According to LDA on r2SCAN+rVV10 geometries, a shorted capacitor of polar (Pca21) Hf0.5Zr0.5O2 (111) between Ru(0001) electrodes (6 cation planes thick, ordered alloy, hcp Ru strained to fit the film, abrupt single-domain model, polarization counted from cubic fluorite, with 1/2 N added for each outermost cation at its top interface, polarized toward the top interface) (remark: not checked against measurements; includes any change in the interface's reconstruction) has an energy change from the stoichiometric interface (relative to N2 at 0 K, uncorrected) of -1.45 eV per N added.
According to r2SCAN, an In atom (bonded to 5 O; to 6 O without the defect; 2.42 Å from the defect) at an O vacancy (charge 0; the missing O was bonded to 3 In and 1 Zn; nearest metals In at 1.5 Å, In at 2.0 Å, In at 2.4 Å, Zn at 2.5 Å and Zn at 3.1 Å) in glassy InGaZnO$_4$ (remark: such values missed their lab check, which had only other elements; a learned potential made the glass) has a quadrupole coupling C_Q of ¹¹⁵In of -113 MHz and a field-gradient asymmetry η of 0.80.